Calculated properties

non-crystalline In-Ga oxide of metal composition In:Ga = 1:5, O atom (bonded to 1 In and 2 Ga; 2.91 Å from the defect) (the higher in coupling of 2 such) at an O vacancy (charge +2; the missing O was bonded to 1 In and 2 Ga; nearest metals In at 1.9 Å, Ga at 2.0 Å, Ga at 2.6 Å, Ga at 2.7 Å and In at 3.3 Å); r²SCAN (remark: such values missed their lab check; a learned potential made the glass; includes a lasting rearrangement of the glass); ¹⁷O quadrupolar coupling constant C_Q 5.20 MHz; electric-field-gradient (EFG) asymmetry η 0.45
β-Si3N4(0001) with 6.0 NH2/nm² and 6.0 NH/nm², band of the Si-N stretch of NH2 bonded to Si (mixed with the motion of the slab's own bonds; the higher in wavenumber of 2 such; 2 modes per cell) at the reacting site before the step N-H* + N-Hf(NH2)3* → (N)2Hf(NH2)2* + NH3 (earlier: HfCl4 binds at N-H and loses Cl as HCl, then NH3 replaces the grafted group's Cl with NH2, releasing HCl (three times)), simulation cell of 1.5 nm²; GGA-PBEsol (remark: not checked against measurements; less sure, as it couples to atoms that were held; rough, from few k-points); in-plane IR intensity per cell (x + y) 260 km/mol
surface-bound NH2 on the mixed Si/Ti-terminated (0001) plane of Ti5Si3, A = 1.44 nm²; rev-vdW-DF2 (remark: not checked against measurements; the surface itself rearranges; at best metastable in rev-vdW-DF2; the program warned about an electronic state); average formation energy per adsorbate at a coverage of 13.9 nm⁻², relative to gas-phase NH3 and H2 -0.31 eV
amorphous SiO2 with a surface OH density of 4.1 nm⁻², band of the bend of OH bonded to Si (mixed with the motion of the slab's own bonds; Si-O stretch of OH bonded to Si; the 2nd highest in wavenumber of 3 such; one mode per cell) at the reacting site before the step O-H* + SiMe3(NEt2) → O-SiMe2(NEt2)* + CH4, simulation cell of 1.5 nm²; GGA-PBEsol (remark: not checked against measurements; one small patch, and a learned potential made the glass; less sure, as it couples to atoms that were held; rough, from few k-points); in-plane IR intensity per cell (x + y) 190 km/mol
H_i defect in amorphous In-Ga oxide, cation ratio In:Ga = 1:1, sample average; HSE06 (relaxed in HSE06) + transition-state theory with r2SCAN prefactors (remark: a learned potential made the glass; the activation energy is too high, to judge by measurements); log10 D (cm²/s) at 100 °C, EF at the CBM, with trapping in charge state -1 -19.5; log10 D (cm²/s) at 200 °C, EF at the CBM, with trapping in charge state -1 -15.6
amorphous TiSi2O6, one CO2 molecule; transition-state theory on rev-vdW-DF2 on r2SCAN+rVV10 geometries (remark: not checked against measurements; a learned potential made the glass; for the intact gas, which may also react with the glass; uncertain by an order of magnitude or more; a real film may be far more permeable; in some cells counted from a lower form of the glass); log10 permeability in mol/(m s Pa) at 200 °C (dilute-gas limit, median of 5 cells) -28.5; log10 permeability in mol/(m s Pa) at 400 °C (dilute-gas limit, median of 5 cells) -24.8; log10 permeability in mol/(m s Pa) at 900 °C (dilute-gas limit, median of 5 cells) -20.9
the reaction SiCl3CH3* → CH3* + SiCl3* on Si-terminated Mo5Si3(110); harmonic transition-state theory on rev-vdW-DF2 (remark: this method missed its lab check on barriers; a lower path, on which other bonds change too, may exist; only an estimate, as no saddle converged); 200 °C forward rate constant, log10(k/s⁻¹) -1.3; 300 °C forward rate constant, log10(k/s⁻¹) 1.0; 400 °C forward rate constant, log10(k/s⁻¹) 2.7; log10 of the reverse rate constant in s⁻¹ at 300 °C, per site at unit coverages -3.9; log10 γ at 300 °C, γ = reaction probability per gas-surface collision -11.8
aqueous cleavage of the Si-N bond of Si(SiH3)3-NHSiH3 (a cluster model of silicon-rich nitride) by HF with H3O⁺, 3 extra explicit H2O, [preassociated etchant] = 1 M, associative mechanism; ωB97M-V/C-PCM//B3LYP-D4 (remark: this method missed its lab check; the change with temperature is unreliable; ωB97M-V's Si-N barriers are far below those from measured etch rates); log10 of the pseudo-first-order Eyring rate constant per bond in s⁻¹ at 80 °C and 1 mol/L preassociated etchant 9.8
adsorbed HCO on Ir(111) with preadsorbed Cl at 7.8 atoms/nm², A = 1.03 nm²; r2SCAN+rVV10//rev-vdW-DF2 (remark: the same calculation in rev-vdW-DF2 missed its lab check on clean surfaces; the layer rearranges into a higher form than its reference, and a lower one may exist; the search may have missed a lower arrangement of the layer); formation energy relative to CH4(g), H2O(g) and H2(g) 2.06 eV; change in E_ads with respect to the pristine surface (positive = less strongly bound) 0.88 eV
tantalum monoarsenide (TaAs) (#109), substrate-free layer, 1.17 nm thick, parallel to the (001) plane, 8 atomic layers thick, inequivalent surfaces, Ta-terminated top covered by an ordered nitrogen overlayer at 8.4 atoms nm⁻², T = 300 K, current ∥ the less conductive in-plane ⟨100⟩ axis; PBEsol + non-self-consistent spin-orbit coupling on rescaled r2SCAN geometries (remark: not checked against measurements); ballistic electrical conductance per unit width with a rigid -0.2 eV shift of the Fermi level 6.42 G₀/nm; ballistic electrical conductance per unit width with a rigid -0.1 eV shift of the Fermi level 6.22 G₀/nm; ballistic electrical conductance per unit width with a rigid +0.1 eV shift of the Fermi level 3.54 G₀/nm; ballistic electrical conductance per unit width with a rigid +0.2 eV shift of the Fermi level 2.78 G₀/nm
(-111) facet of monoclinic HfO2 hydroxylated to 2.3 terminal and 2.3 bridging OH sites per nm², band of the C-F stretch of CF bonded to C and two F (one mode per cell) at the reacting site after the step OH* + CF3COOH → O2CCF3* + H2O, simulation cell of 1.3 nm²; r2SCAN+rVV10 (remark: not checked against measurements; the product may have lower forms); infrared band strength per cell for out-of-plane polarisation 120 km/mol
hydroxylated wurtzite ZnO(0001) (5.6 bridging OH nm⁻²), reaction OH* + HCOOH → O2CH* + H2O (surface group's replacement), surface supercell of 1.08 nm²; rev-vdW-DF2//r2SCAN+rVV10 (remark: not checked against measurements; the polar slab has an unscreened field); reaction energy from separated reactants to separated products, best site found -0.93 eV
interstitial H in amorphous In-Si-Zn oxide (In:Si:Zn = 3:1:2); r2SCAN + transition-state theory (remark: a learned potential made the glass; the activation energy is too high, to judge by measurements on In-Ga-Zn oxides); standard deviation among samples of the activation energy of the defect diffusivity D, charge +1, 100 to 400 °C 0.11 eV
an O vacancy near the interface of Al2O3 on In-terminated InAs(001), 1.8 Å into the amorphous Al2O3 from interface 2, the lower cation-terminated (001) face of InAs against Al2O3, at a site bonded to 3 Al; HSE (remark: one site in one model); total spin magnetisation in charge state 0 0.00 μ_B; shortest Al–Al internuclear distance across the vacancy with defect charge q = 0 2.52 angstrom
diamond (carbon), N-Al pair (N_C–Al_C), charge +1, spin 1/2, about Cs symmetry, nucleus: Al with 1 N at 1.76 Å and 3 C at 1.76 to 1.80 Å, part of the defect, 1.79 Å from the atom with the most spin; HSE (remark: probably depends on the cell's size; the isotropic part lacks core polarization); isotropic component of the aluminum-27 hyperfine interaction -43.4 MHz; ²⁷Al anisotropic hyperfine constant b (A∥ = a + 2b) 21.8 MHz
a-Ga2O3, one Ne atom, energetically preferred site in one glass model, centered 2.72 Å from the nearest atom of the unperturbed network, closest approach Ne–O at 2.78 Å, guest at rest; r2SCAN+rVV10 (remark: a learned potential made the glass); harmonic wavenumber ν̃ of the highest-frequency guest mode in a rigid glass matrix 140 cm^-1; 2nd highest guest harmonic frequency in the frozen-host approximation 120 cm^-1; 3rd highest harmonic frequency of the guest (host atoms fixed) 70 cm^-1
non-crystalline Ga-Zn oxide of metal composition Ga:Zn = 1:2, Zn atom (neighbours O at 1.89, 1.89, 2.13 and 2.14 Å; nearest metal Zn at 2.73 Å; 3.43 Å from the defect) at an O vacancy (charge +2; the missing O was bonded to 3 Zn; nearest metals Zn at 1.8 Å, Zn at 1.9 Å, Ga at 3.0 Å, Ga at 3.1 Å and Ga at 3.2 Å); r²SCAN (remark: such values missed their lab check; a learned potential made the glass; includes a lasting rearrangement of the glass); ⁶⁷Zn NMR quadrupolar coupling parameter C_Q -33.2 MHz; electric-field-gradient (EFG) asymmetry η 0.64
non-crystalline In-Zn oxide of metal composition In:Zn = 1:1, O atom (neighbours Zn at 2.04 Å (which has 4 O), Zn at 2.05 Å (4 O), Zn at 2.07 Å (4 O), In at 2.07 Å (4 O); 2.31 Å from the defect) at an O vacancy (charge +2; the missing O was bonded to 2 In and 2 Zn; nearest metals In at 2.1 Å, In at 2.2 Å, Zn at 2.4 Å, Zn at 2.7 Å and Zn at 3.3 Å); LAK ΔSCF on r2SCAN geometries (remark: not checked against measurements; a learned potential made the glass; without the cell's charged background, about 0.2 eV higher per unit of positive charge); O 1s binding energy relative to the average for oxygen in the defect-free film 0.49 eV
monolayer GaSe on a polar monolayer of α-In2Se3-type In2Te3, 2×2 on √3×√3 cells, rotated by 30°, the polar layer strained to fit, the polar layer's dipole away from GaSe, which lies on its sixfold side; rev-vdW-DF2 (remark: not checked against measurements); VBM relative to the vacuum level above -5.595 eV; E_CBM w.r.t. the vacuum above the top surface -4.951 eV
magnesia (MgO), N-N pair (N_O–N_O), charge +2, spin 1, about D2h symmetry, nucleus: Mg with 4 O at 1.91 to 2.17 Å and 2 N at 2.01 to 2.03 Å, 2.01 Å from the atom with the most spin, mean of 2 alike; HSE; ²⁵Mg nuclear quadrupole coupling constant 10.6 MHz; EFG asymmetry (Vxx − Vyy)/Vzz 0.24; Voronoi atomic spin population ρ 0.034 electrons; atomic s spin population ρs (PAW sphere) -0.003 electrons; p contribution to the site's PAW-sphere spin magnetisation 0.003 electrons; d-orbital spin population in the atom's PAW sphere 0.009 electrons
perovskite CaTiO3 supercell of 8 formula units with 1 Ti replaced by Ga and another 1 by Ta, lowest-energy configuration found, zero stress, space group P1, pseudocubic axes with a ≤ b ≤ c; PBEsol on r2SCAN+rVV10 geometries (remark: not checked against measurements); average Born effective charge of Ca along the a axis 2.42 e; average Born effective charge of Ca along the b axis 2.47 e; mean Born effective charge Z*cc of Ca 2.46 e; average Born effective charge of Ti along the a axis 6.58 e; average Born effective charge of Ti along the b axis 6.86 e; mean Born effective charge Z*cc of Ti 6.50 e
bare zinc-blende ZnS(110), surface Zn atom (bonded to 3 S, and to N of the adsorbate; level with the adsorbate-free surface's top heavy atom) beside intact adsorbed SiMe3(NMe2), coverage 0.82 per nm²; PBEsol ΔSCF on r2SCAN+rVV10 geometries (remark: its lab check passed, but had no case like this); ΔBE(Zn 2p3/2) vs. the substrate peak -0.22 eV
polar orthorhombic (Pca21) HfO2 with Ca on 6.25% of the cation sites and compensating vacancies on 3.12% of the O sites, lattice-matched to the polar phase's (111) plane under -2% biaxial strain, own minimum-energy orientation, cation disorder from a single Hf30Ca2O62 SQS; HSE06 on r2SCAN+rVV10 geometries (remark: not checked against measurements); HOMO energy relative to the polar Pca2_1 film, anion-aligned 0.00 eV; conduction band edge relative to that of the polar Pca21 film, with levels aligned at the anions 0.00 eV
uncoated beta-Mo2N(001), ordered monolayer of the phosphonic acid C4H11O3P (R-PO(OH)2 → RPO3H* + ½ H2, R = butyl), molecules packed at 3.69 per nm², 2 to a cell; optB88-vdW on rev-vdW-DF2 geometries (remark: not checked against measurements; r2SCAN+rVV10's magnetism here may be an artefact; noisy by about 0.05 eV); φ (uncoated substrate) 4.15 eV